{"formula": "Cd11Pr", "sg": "Pm-3m, #221", "xc": "r2SCAN", "nearest neighbours (Cd–Cd) [Å]": 2.88, "nearest neighbours (Pr–Cd) [Å]": 3.52}
{"formula": "MgNi2B2", "sg": "I4/mmm", "xc": "r2SCAN", "shear modulus [GPa]": 93.9, "Young's modulus [GPa]": 243, "Poisson ratio": 0.29, "density [g/cm³]": 5.54, "hydrostatic bulk modulus [GPa]": 194, "universal anisotropy index": 0.47}